Calculated properties

Ca2LuNbO6 in P21/c by r2SCAN → energy of a vacancy of O in a face 6.00 eV
MoCa3O6 in R-3 by r2SCAN → energy of a vacancy of O in a face 4.16 eV
V3CaO8 in C2/m, element: O, face: (1 1 -2) by r2SCAN+U → energy of a vacancy of O in a face 2.66 eV
SrNi2As2O8 in R-3, element: O, u: Ni 5 by r2SCAN+U with 5 eV on Ni → energy of a vacancy of O in a face 2.64 eV